DFT results

| crystal | system | method | remark | result |
|---|---|---|---|---|
| Si(100)-(2×1):H,OH (one of each per dimer, OH at the same end of every dimer in a row) | band of the bend of SiH bonded to three Si (4 modes per cell) at the reacting site before the step O-H* + MoO2Cl2 → O-MoO2Cl* + HCl, 1.2 nm² cell | rev-vdW-DF2 | not checked against measurements | infrared band strength per cell for out-of-plane polarisation 0.7 km/mol |
| α-cristobalite SiO2(101) with 4.9 single silanols per nm² | band of the Mo-C stretch of C bonded to Mo and O (the lower in wavenumber of 2 such; one mode per cell) at the reacting site after the step Mo(CO)6 → Mo(CO)5* + CO, 1.6 nm² cell | GGA-PBEsol | not checked against measurements; the product may have lower forms; rough, from few k-points | sum of the two in-plane components of the infrared intensity per cell 13 km/mol |